Calculated properties

With r2SCAN on HSE06 geometries, we obtain for Ba on Hf's site next to a vacancy of O in monoclinic HfO2 in P21/c (charge -1, spin 1/2, on the O site with 3 Hf at a mean 2.08 Å, about C1 symmetry, nucleus: O with 4 Hf at 2.07 to 2.25 Å, 5.52 Å from the atom with the most spin) (remark: the sign means little, as η is near 1) a quadrupole coupling eQVzz/h of ¹⁷O of 0.86 MHz.

With HSE06, we obtain for C on O's site next to Ga on Si's site in α-quartz SiO2 in P3221 (in its lowest form at each charge) (remark: the supercell may bias an open shell's anisotropy; not checked against measurements) a change in formation energy at a hydrostatic volume change of -1.5% (charge -1, Fermi level at the valence band top) of 69 meV, a change in formation energy at a hydrostatic volume change of +1.5% (charge -1, Fermi level at the valence band top) of -68 meV, a change in formation energy at -2% biaxial strain in the (001) plane (charge -1, Fermi level at the valence band top) of 182 meV, a change in formation energy at +2% biaxial strain in the (001) plane (charge -1, Fermi level at the valence band top) of -192 meV, a change in formation energy at -1% strain under uniaxial stress along [100] in the most favourable orientation (charge -1, Fermi level at the valence band top) of 8 meV and a change in formation energy at +1% strain under uniaxial stress along [100] in the most favourable orientation (charge -1, Fermi level at the valence band top) of -98 meV.

Calculations on the reaction AsH3(g) + Cl* → AsH2* + HCl(g) (exchange with a surface group; the molecule's H atom bonds to the surface group's Cl atom, and the rest of the molecule stays on the surface) at a surface Al atom on otherwise pristine AlAs(110) surface (with H bonded to a neighboring As, cell area 1.36 nm²) with r2SCAN+rVV10 yield a change in the cell's outward dipole (after the step, with any gaseous product gone, from the surface before the step) of 0.05 e Å.

Calculations on cobalt diffusion via vacancies in MoSi2 in I4/mmm, #139 (replacing silicon, with a silicon-site vacancy as its partner) with RPBE on r2SCAN geometries (remark: the same calculation in r2SCAN missed its lab check; may not be converged with the cell's size; an upper bound) yield an activation energy of diffusion at a fixed vacancy concentration of 0.54 eV.

Calculations on a Ga dangling bond (backed by three N) with the Ga replaced by Mg, near the interface of SiO2 on the polar faces of Al0.25Ga0.75N (in Al0.25Ga0.75N, 0.6 Å from the metal-polar Al0.25Ga0.75N(0001)/SiO2 interface (no. 1)) with HSE06 (remark: one site in one model; a hybrid's energy for a metal is a doubtful reference; not checked against measurements) yield a passivation reaction energy (negative if exothermic) exchanging atoms with hcp Mg and α-Ga (Fermi level at mid-gap of Al0.25Ga0.75N) of -0.80 eV.

With PBEsol on HSE06 geometries, we obtain for lithium at a substitutional site in cubic diamond (C) (charge +1, spin 1, about C3v symmetry, nucleus: C with 4 C at 1.53 to 1.55 Å, 2.33 Å from the atom with the most spin, mean of 6 alike) (remark: may be spin-contaminated) an isotropic ¹³C hyperfine coupling a of 10.9 MHz, an axial ¹³C hyperfine coupling b (A∥ = a + 2b) of 2.65 MHz and a net spin on the atom (in its Voronoi cell) of 0.039 electrons.

Calculations on yttrium-vacancy-assisted migration of yttrium-site scandium in C-type Y2O3 (path: the lowest for long-range travel, charge -3) with HSE06 (remark: a rival form or path lies close; not checked against measurements) yield a migration volume (positive if pressure raises the barrier) of 10.7 Å³, a slope of the migration barrier with tensile biaxial strain in the (001) plane (minimum over orientations) of -195 meV/%, a slope of the migration barrier with tensile biaxial strain in the (001) plane (maximum over orientations) of 10 meV/%, a slope of the migration barrier with tensile strain under uniaxial stress along [110] (minimum over orientations) of -107 meV/% and a slope of the migration barrier with tensile strain under uniaxial stress along [110] (maximum over orientations) of 47 meV/%.

Calculations on iron incorporated on the aluminum sublattice in AuAl2 in Fm-3m, #225 with r2SCAN yield a Bader charge of Fe of 0.67 e, a magnetic moment of Fe of 3.32 μB, a relaxation volume of -0.8 Å³, a shortest Fe-Au distance of 2.61 Å and a shortest Fe-Al distance of 2.98 Å.

With r2SCAN, we obtain for the hafnium-oxygen pair (Hf_In–O_i) in bixbyite In2O3 in Ia-3, #206 (charge -1, C1 symmetry, local vibrational mode: the 4th highest of 5, mostly of atoms other than the defect's O) (remark: may lie within the host's longitudinal optical band) a share of the mode's kinetic energy (on an O 2.58 Å from the defect's O) of 0.18, a share of the mode's kinetic energy (on an O 2.46 Å from the defect's O) of 0.14, a share of the mode's kinetic energy (on the defect's O) of 0.08, a share of the mode's kinetic energy (on a nearby O, the higher in share of 2 such) of 0.08, a share of the mode's kinetic energy (on a nearby O, the lower in share of 2 such) of 0.07 and a share of the mode's kinetic energy (on an O 2.49 Å from the defect's O) of 0.06.

Calculations on a Zn atom (bonded to 4 O at 1.92 to 2.25 Å) in amorphous In-Ga-Zn oxide (In:Ga:Zn = 5:1:6) (defect-free, quenched sample 7) with r2SCAN (remark: such values missed their lab check; a learned potential made the glass) yield a quadrupole coupling C_Q of ⁶⁷Zn of -32.3 MHz and a field-gradient asymmetry η of 0.77.

Calculations on Sn on Ga's site next to interstitial H in wurtzite GaN in P63mc (net spin 1 μB at charge +1 and 0 μB at charge 0, in a metastable form at charge 0) with HISS (remark: one charge is never the lowest (negative U); this method missed its lab check) yield a transition level above valence band (+1/0) of 2.54 eV and a transition level below conduction band (+1/0) of 1.52 eV.

Calculations on near-interface Ga_As in the pseudomorphic In0.5Ga0.5As/InP(001) heterostructure (3.8 Å into the In0.5Ga0.5As from interface 1, at a site bonded to 2 Ga + 2 In, Fermi level at the VBM of In0.5Ga0.5As, against α-Ga and grey As) with HISS (remark: one site in one model; a hybrid's energy for a metal is a doubtful reference; not checked against measurements) yield a formation energy (charge +2) of 2.65 eV, a formation energy (charge +1) of 2.40 eV, a formation energy (charge 0) of 2.46 eV, a formation energy (charge -1) of 2.99 eV and a formation energy (charge -2) of 3.90 eV.

Calculations on the reaction Pb* + 2 F* + 2 CH3OH(g) → Pb vacancy + Pb(OCH3)2(g) + 2 HF(g) at a top Pb atom (originally bonded to 7 F) on β-PbF2(111) surface (1.35 nm² surface cell) with r2SCAN+rVV10 (remark: this method missed its lab check on which materials etch; may include a rearrangement of the surface; the vacancy's form may be peculiar to r2SCAN+rVV10) yield an overall reaction energy per atom removed of 3.84 eV.

Calculations on H3O⁺-assisted hydrolysis of SiF3–N(CH3)SiH3 (a cluster mimicking SiCN) at the Si–N bond in water (3 extra explicit H2O, [etchant] = 1 M, associative pathway) with ωB97M-V/SMD//B3LYP-D4 (remark: this method missed its lab check; ωB97M-V's Si-N barriers are far below those from measured etch rates) yield a Gibbs energy barrier at 25 °C (largest rise from the reactants or any minimum reached first) of 62.1 kJ/mol, a log10 of the Eyring rate per bond in s⁻¹ (25 °C, 1 mol/L of etchant) of 1.9 and a log10 of the second-order Eyring rate constant per bond in L mol⁻¹ s⁻¹ (25 °C, dilute limit) of 1.9.

With PBEsol on r2SCAN geometries, we obtain for substitutional indium on an nickel site in a-Ni60Nb40 (site-averaged) (remark: the same calculation in r2SCAN missed its lab check; a learned potential made the glass; only 1 site gave a value; sites were chosen for an easy hop of the host's atom) an activation energy of the vacancy hop relative to Ni's own (barrier difference less binding) of -0.36 eV.

With r2SCAN ΔSCF on r2SCAN+rVV10 geometries, we obtain for an O atom (in H2O, which has no bond to the surface; bonded to 2 H) of reacted H2O2 (split into H2O (with no bond to the surface) and O (on Si)) on Si(111), with one Cl on each top Si atom (coverage 0.87 per nm²) (remark: not checked against measurements; other products may be lower) a core-level O 1s binding-energy shift (relative to O bonded to H and O in gaseous H2O2) of -2.91 eV, an initial-state part of the O 1s shift (relative to O bonded to H and O in gaseous H2O2) of -1.86 eV and a final-state (screening) part of the O 1s shift (relative to O bonded to H and O in gaseous H2O2) of -1.05 eV.

With RPBE//rev-vdW-DF2, we obtain for TaF5* on Al3Ta(110) (Al-terminated) with 2.9 I per nm² pre-adsorbed (surface cell area 1.4 nm²) (remark: the same calculation in rev-vdW-DF2 missed its lab check on clean surfaces; an adsorbed state may be short-lived) an adsorption energy (negative if bound) of -0.65 eV and a change in adsorption energy from the clean surface (positive if weaker) of 0.23 eV.

With r2SCAN, we obtain for Cl at an interstitial site in a-InGaZnO4 (charge -1, as a chloride ion, with Cl bonded to Zn at 2.39 Å, Ga at 2.57 Å, In at 2.57 Å) (remark: a learned potential made the glass) a highest harmonic wavenumber of the defect's atoms, with the host held of 284 cm-1 and a Bader charge of that Cl of -0.69 e.

Calculations on near-interfacial nitrogen vacancy in the Si2N2O/Si(001) system (within a-Si2N2O, 2.4 Å beyond interface 1, first shell of 3 Si) with HSE06 (remark: one site in one model) yield a net spin moment (charge state -1) of 0.00 μB and a shortest distance across the vacancy, Si-Si (charge state -1) of 2.33 Å.

Calculations on interstitial H at the Ga core of the 30° Shockley partial in GaP in F-43m (Burgers vector 1/6⟨112⟩, line along ⟨110⟩, glide plane (111), core structure: glide set, with its core atoms paired along the line, one defect per 15.4 Å of line) with r2SCAN yield a distance from H to its nearest atom (at the core, charge +1) of 1.68 Å, a Löwdin charge of H (at the core, charge +1) of -0.13 e, a distance of its best site from the core's centre (charge +1) of 0.7 Å and an excess Voronoi volume of its best site in the clean core (charge +1) of 0.3 %.

Calculations on the aqueous cleavage of the Si-O bond of SiF-O at a corner of the prism Si6O9, on the edge between its two triangles, whose other corners bear H (a cluster model of SiO2) by HF2⁻ (3 further explicit waters, etchant at 1 mol/L, associative path) with LC-ωPBE-D3(BJ)/SMD//B3LYP-D4 (remark: this method missed its lab check; the change with temperature is unreliable) yield a log10 of the Eyring rate per bond in s⁻¹ (80 °C, 1 mol/L of etchant) of 4.8.

Calculations on interstitial O in amorphous In-Ga-Zn oxide (In:Ga:Zn = 3:2:1) (mean over sites, Fermi level at the conduction band minimum, against ½O2) with r2SCAN (remark: a learned potential made the glass; not checked against measurements, and a related check on crystals missed) yield a formation energy (charge -2) of -0.68 eV.

Calculations on Ca/Ge co-doped zinc-blende GaN (4.17% Ca and 4.17% Ge, as fractions of cation sites) (fully relaxed, single Ga44Ca2Ge2N48 SQS) with r2SCAN (remark: not checked against measurements) yield a lattice constant a of 4.527 Å.

With ωB97M-V/C-PCM//B3LYP-D4, we obtain for the aqueous reaction of water with the SiCN model cluster SiF3-N(CH3)2 that breaks the Si–N bond (microsolvated by 3 additional waters, in pure water, associative channel) (remark: this method missed its lab check; the change with temperature is unreliable; ωB97M-V's Si-N barriers are far below those from measured etch rates) a log10 of the Eyring rate per bond in s⁻¹ (80 °C, in pure water) of 5.4 and a log10 of the Eyring rate per bond in s⁻¹ (160 °C, in pure water) of 5.2.